Computed values

When monoclinic Ca4SiI4 in C2/m is calculated with r²SCAN+rVV10, the VB1–VB2 splitting is 0.70 eV.
We ran r²SCAN+rVV10 on monoclinic CsAuSe2S in C2/c and found that its VB1–VB2 splitting is 0.09 eV.
We ran r²SCAN+rVV10 on monoclinic C16H10AuN6NaS6 in P2_1/c and found that its VB1–VB2 splitting is 0.00 eV.
We ran r²SCAN+rVV10 on trigonal CsErNb6Br18 in P-31c and found that its VB1–VB2 splitting is 0.06 eV.
We ran r²SCAN+rVV10 on triclinic C14H19N7 in P-1 and found that its VB1–VB2 splitting is 0.00 eV.
We ran r²SCAN+rVV10 on monoclinic C12H16Cl2O2 in P2_1/c and found that its VB1–VB2 splitting is 0.00 eV.
We ran r2SCAN on Bi2InO4Cl in P4/mmm and found that its VB1–VB2 splitting is 0.83 eV.
When monoclinic Na3Pm2BiTe6 in C2/m is calculated with r²SCAN+rVV10, the VB1–VB2 splitting is 0.00 eV.
When orthorhombic CsRb2AlAs2 in Ibam is calculated with r²SCAN+rVV10, the VB1–VB2 splitting is 0.25 eV.
When rhombohedral Cs3Lu2Cl9 in R-3c is calculated with r²SCAN+rVV10, the VB1–VB2 splitting is 0.00 eV.
We ran r2SCAN on orthorhombic Pb2PdO6 in Pnnm and found that its VB1–VB2 splitting is 0.00 eV.
When orthorhombic lanthanum zirconate (La2Zr2O7) in Cmc2_1 is calculated with r2SCAN, the VB1–VB2 splitting is 0.00 eV.
When Tl2Cu2ThTe4 in C2/m is calculated with r²SCAN+rVV10, the VB1–VB2 splitting is 0.19 eV.
When triclinic C11H15N3O3S in P-1 is calculated with r²SCAN+rVV10, the VB1–VB2 splitting is 0.05 eV.
When monoclinic Ag2ZrF6 in P2_1/c is calculated with r2SCAN, the VB1–VB2 splitting is 0.00 eV.
We ran r²SCAN+rVV10 on orthorhombic cesium tetrachlorogallate (CsGaCl4) in Pnma and found that its VB1–VB2 splitting is 0.00 eV.
We ran r²SCAN+rVV10 on triclinic C21H14O5 in P-1 and found that its VB1–VB2 splitting is 0.04 eV.
When orthorhombic Na2LiRhH4 in Cmcm is calculated with r2SCAN, the VB1–VB2 splitting is 0.00 eV.
When Cs4Cl3F in Cmmm is calculated with r²SCAN+rVV10, the VB1–VB2 splitting is 0.00 eV.
When tetragonal lead-tin yellow type I (Pb2SnO4) in P4_2/mbc is calculated with r2SCAN, the VB1–VB2 splitting is 0.00 eV.
We ran r²SCAN+rVV10 on orthorhombic RbTl2AuO2 in Pnnm and found that its VB1–VB2 splitting is 0.00 eV.
When orthorhombic RbAuSe2 in Cmcm is calculated with r²SCAN+rVV10, the VB1–VB2 splitting is 0.07 eV.
We ran r2SCAN on LiCuMg2O4 in C2/c and found that its VB1–VB2 splitting is 0.16 eV.
We ran r²SCAN+rVV10 on trigonal CsCaDyCl6 in P312 and found that its VB1–VB2 splitting is 0.00 eV.
When monoclinic CaBi4O9 in P2/c is calculated with r2SCAN, the VB1–VB2 splitting is 0.00 eV.
We ran r²SCAN+rVV10 on monoclinic LaAs3S6 in P2_1/m and found that its VB1–VB2 splitting is 0.02 eV.
When Ag2CO3 in P31c is calculated with r2SCAN, the VB1–VB2 splitting is 0.31 eV.
We ran r2SCAN on trigonal TlGaTeO6 in P-31c and found that its VB1–VB2 splitting is 0.00 eV.
When orthorhombic BaCa2MgTe4 in Cmcm is calculated with r²SCAN+rVV10, the VB1–VB2 splitting is 0.07 eV.
When LiReO4 in P-1 is calculated with r2SCAN, the VB1–VB2 splitting is 0.00 eV.
We ran r²SCAN+rVV10 on monoclinic InGeF3 in P2_1/m and found that its VB1–VB2 splitting is 0.00 eV.
We ran r²SCAN+rVV10 on orthorhombic C3H8MgN2O6 in P2_12_12_1 and found that its VB1–VB2 splitting is 0.00 eV.